Calculated properties

- half-monolayer (2×1) phase of O in triply coordinated sites on Mo(110), I atom (bonded to Si) of intact adsorbed SiH2I2, coverage 0.89 per nm²: r²SCAN ΔSCF on r²SCAN+rVV10 geometries (remark: its lab check passed, but had no case like this; at best metastable, as a reacted form is lower) core-level I 3d5/2 binding energy (from the Fermi level, calibrated to one measured line) 620.53 eV
- bare α-Al2O3(0001), I atom (in HfI3; bonded to Hf, and to Al of the surface; one of 3 alike) of reacted HfI4 (split into HfI3 (on Al and O) and I (on Al)), coverage 0.73 per nm²: PBEsol ΔSCF on r²SCAN+rVV10 geometries (remark: its lab check passed, but had no case like this; other products may be lower) core-level I 3d5/2 binding energy (from the vacuum level of the adsorbate-free surface, calibrated to one measured line) 625.68 eV
- Cl/Si(100)-(2×1) (1 ML, one Cl per dimer atom), I atom (in HfI3; bonded to Hf; one of 3 alike) of reacted HfI4 (split into ClHfI3 (with Cl from the slab, with no bond to the surface) and I (on Si)), coverage 0.85 per nm²: HSE06 ΔSCF on r²SCAN+rVV10 geometries (remark: its lab check passed, but had no case like this; other products may be lower) core-level I 3d5/2 binding energy (from the vacuum level of the adsorbate-free surface, calibrated to one measured line) 625.44 eV
- clean RuAl(110) surface, I atom (bonded to Si; one of 2 alike) of intact adsorbed SiI4, coverage 1.00 per nm²: r²SCAN ΔSCF on r²SCAN+rVV10 geometries (remark: its lab check passed, but had no case like this; at best metastable, as a reacted form is lower; a charge-transfer final state, so the main line may lie higher) core-level I 3d5/2 binding energy (from the Fermi level, calibrated to one measured line) 619.03 eV
- Ru(0001), with a quarter layer of O in hcp hollows (2×2), I atom (bonded to C, and to Ru of the surface) of intact adsorbed EtI, coverage 0.99 per nm²: r²SCAN ΔSCF on r²SCAN+rVV10 geometries (remark: its lab check passed, but had no case like this) core-level I 3d5/2 binding energy (from the Fermi level, calibrated to one measured line) 620.27 eV
- bare Pnma-NiSi(010) (shortest cell edge along b), I atom (bonded to Si of the surface) of reacted SiH2I2 (split into SiH2 (on Ni and Si), I (on Ni) and I (on Si)), coverage 0.89 per nm²: PBEsol ΔSCF on r²SCAN+rVV10 geometries (remark: its lab check passed, but had no case like this; the thin slab distorts; the surface is metastable, as it has a lower form; other products may be lower) core-level I 3d5/2 binding energy (from the Fermi level, calibrated to one measured line) 619.28 eV
- amorphous SiO2 with 4.1 OH per nm², I atom (bonded to Ti; one of 2 alike) of intact adsorbed TiI4, coverage 0.69 per nm²: PBEsol ΔSCF on r²SCAN+rVV10 geometries (remark: its lab check passed, but had no case like this; one small patch, and a learned potential made the glass; the surface is metastable, as it has a lower form) core-level I 3d5/2 binding energy (from the vacuum level of the adsorbate-free surface, calibrated to one measured line) 624.15 eV
- adsorbate-free Cu (111) facet, I atom (bonded to 3 Cu of the surface; one of 2 alike) of intact adsorbed SiH2I2, coverage 1.14 per nm²: PBEsol ΔSCF on r²SCAN+rVV10 geometries (remark: its lab check passed, but had no case like this; partly dissociated, with a bond stretched by over 18%; at best metastable, as a reacted form is lower) core-level I 3d5/2 binding energy (from the Fermi level, calibrated to one measured line) 619.70 eV
- bare NiAl(110), I atom (bonded to 2 Ni of the surface; one of 2 alike) of intact adsorbed SiH2I2, coverage 1.08 per nm²: PBEsol ΔSCF on r²SCAN+rVV10 geometries (remark: its lab check passed, but had no case like this; partly dissociated, with a bond stretched by over 18%) core-level I 3d5/2 binding energy (from the Fermi level, calibrated to one measured line) 620.06 eV
- Ir(111)-(2×2)-O (θ = 1/4, fcc sites), I atom (bonded to Hf, and to 3 Ir of the surface) of intact adsorbed HfI4, coverage 0.98 per nm²: PBEsol ΔSCF on r²SCAN+rVV10 geometries (remark: its lab check passed, but had no case like this; partly dissociated, with a bond stretched by over 18%; at best metastable, as a reacted form is lower; a bond of the surface opens) core-level I 3d5/2 binding energy (from the Fermi level, calibrated to one measured line) 619.77 eV
- monoclinic HfO2(-111) hydroxylated to 2.3 bridged and 2.3 terminal OH groups/nm², I atom (bonded to Hf) of intact adsorbed HfI4, coverage 0.76 per nm²: HSE06 ΔSCF on r²SCAN+rVV10 geometries (remark: its lab check passed, but had no case like this; at best metastable, as a reacted form is lower; a bond of the surface opens) core-level I 3d5/2 binding energy (from the vacuum level of the adsorbate-free surface, calibrated to one measured line) 624.83 eV